DFT results

We ran DFT-r2SCAN on SrLaCuTe₂Se (Cmcm) and found that its non-SOC r2SCAN band gap is 1.08 eV.
We ran DFT-r2SCAN on Rb₂AgPdF₆ (Fm3̄m) and found that its Curie transition temperature is 361 K, its magnetic transition temperature (MFA) is 440 K, its Curie-Weiss temperature θ_CW is 440 K and its magnon energy bandwidth is 287 meV.